AlN(10-10) surface with every topmost Al capped by one NH₂ and every topmost N by one H, Al atom (in CH3Al; bonded to C, and to 3 N of the surface) of the adsorbed product of the step N-H* + N-AlMe2* → (N)2AlMe* + CH4 (earlier: AlMe3 monomer binds at N-H and loses Me as CH4), surface concentration Γ = 1.08 nm⁻² by r²SCAN+rVV10 (remark: the product may have lower forms) → bonded Al–C distance 1.96 angstrom, minimum Al–N bond distance to the substrate 1.91 angstrom, longest Al–N(surf) bond length 2.03 angstrom, height above the topmost non-hydrogen atom of the adsorbate-free surface 0.0 angstrom
bare CoSi2(111), ending in a Si-Co-Si trilayer, Al atom (bonded to 2 C and Cl, and to Co of the surface) of intact adsorbed AlMe2Cl, coverage 0.91 per nm² by r²SCAN+rVV10 (remark: at best metastable, as a reacted form is lower) → bonded Al–C distance 1.98 angstrom, bonded Al–Cl distance 2.44 angstrom, Al–Co(surf) bond length 2.56 angstrom, height above the topmost non-hydrogen atom of the adsorbate-free surface 2.0 angstrom